{"formula": "slab model of the orthorhombic Pbcn Hf0.5Zr0.5O2 (101) surface (free-standing, 8 cation layers)", "case": "4.9 x 5.7 x 5.2 Å reference cell for hkl, interleaved Hf and Zr planes, top and bottom surfaces each with 3 H2O adsorbed per 41 Å² cell", "xc": "r²SCAN+rVV10", "remark": "the same calculation in HSE06 missed its lab check; sensitive to the arrangement of H; the k-mesh can miss a band edge", "E_vac − E_VBM(bulk) averaged over both surfaces [eV]": 6.34}
{"formula": "vacuum-separated ZrO2 (100) slab containing 6 cation planes and constructed from the non-centrosymmetric orthorhombic structure (space group Pca2_1)", "case": "polar c axis, 1 × (3 O → 2 N) per 26 Å² cell on each surface", "xc": "HSE06 on r²SCAN+rVV10 geometries", "remark": "this method missed its lab check; the k-mesh can miss a band edge", "E_vac − E_VBM(bulk) averaged over both surfaces [eV]": 8.76}
{"formula": "a free-standing (110) film of 8 cation layers cut from tetragonal (P42/nmc) HfO2", "case": "indexed on a 3.6 × 3.6 × 5.2 Å cell, bare", "xc": "one-shot HSE06 on r²SCAN+rVV10 orbitals and geometries", "remark": "this method missed its lab check; it may have no barrier to the lower form; only metastable; the k-mesh can miss a band edge", "bulk-based ionization potential (IP) of the surface with higher E_vac [eV]": 8.91, "IE from the bulk valence band edge (lower-E_vac face) [eV]": 8.84}